Task: estimate the mBEEF result for Y<sub>La</sub> (13-fold site) in Ag1 La2 Mg4 Rh1 in Amm2 (on 1 of 8 sublattice sites).
Answer: N(E) within ~0.4 eV of E<sub>F</sub> 0.589 states/eV per atom

Q: What does optB86b-vdW give for Mn<sub>Cr</sub> (site 2 of 3) in C6 Cr3 Mo2 W1 in P3m1 (Mn doping level: 16.7%)?
A: The N(E) within ~0.4 eV of E<sub>F</sub> is 0.351 states/eV per atom.

Task: estimate the r2SCAN meta-GGA result for neutral V<sub>Pd</sub> (12-fold site) in Ge1 Pd3 in I4/mcm (periodic cell with 32 atoms).
Answer: N(E) within ~0.4 eV of E<sub>F</sub> 0.321 states/eV per atom

Q: What does HSE06 hybrid DFT give for neutral Ag<sub>Mg</sub> in Ag5 Cu1 Mg2 in Pbam (periodic cell with 32 atoms)?
A: The N(E) within ~0.4 eV of E<sub>F</sub> is 0.236 states/eV per atom.

Q: What does DFT-LDA give for Ag<sub>Rh</sub> (site 2 of 2) in Ir5 Rh3 in P4/mmm (Ag doping level: 16.7%)?
A: The N(E) within ~0.4 eV of E<sub>F</sub> is 1.147 states/eV per atom.

Q: What does HSE06 hybrid DFT give for HfPdZn4 in P6/mmm?
A: The N(E) within ~0.4 eV of E<sub>F</sub> is 0.248 states/eV per atom.

Task: estimate the GGA-PBEsol result for Sc substituting for La in La2NiO4 in Cmce (25% Sc) (remark: doubtful).
Answer: N(E) within ~0.4 eV of E<sub>F</sub> 0.109 states/eV per atom, net spin magnetisation per cell 0.000 μ_B and maximum local spin moment 1.279 μ_B

Task: estimate the HSE06 hybrid DFT result for Mo1 Ta3 W2 in Pm.
Answer: N(E) within ~0.4 eV of E<sub>F</sub> 0.640 states/eV per atom